Calculated properties

- tetragonal Ni5GaP (P4/mmm), +2% biaxial strain in (100), no Poisson relaxation: hybrid DFT (HSE06) DOS near EF (about ±0.2 eV) 0.102 states/eV per atom, strain energy per atom 11.95 meV per atom, avg. in-plane stress (+ = tension) 8.076 GPa